PtAu (P4/mmm), under biaxial strain of -0.5% in the (110) plane by EAM (force field) (remark: without LO-TO splitting) → highest phonon wavenumber at q = 0 (without LO–TO splitting) 144 cm^-1